PET-MAD-S 1.6 (machine-learned potential) run on NbWAl10 in P312, 1/1 superlattice finished: VRH shear modulus G = 66.49 GPa, modulus of elasticity (Hill average) = 166.4 GPa, highest Γ-point phonon frequency of the simulation cell = 381.9 cm^-1, ν_VRH = 0.251, longitudinal sound speed in the polycrystalline material = 6.405 km/s, transverse wave speed cT in a polycrystalline solid = 3.693 km/s
r²SCAN+rVV10 run on niobium disulfide, freestanding sheet, bilayer, parallel stacking, S over S finished: electron work function = 6.26 eV
MACE-MPA-0 (machine-learned potential) run on La3Lu in Imm2 finished: ΘD (elastic) = 135.6 K
DFT (LDA) run on Ge2Sb2S5, sheet, two layers, turned 180°, S over S finished: ionization potential (IP) = 5.68 eV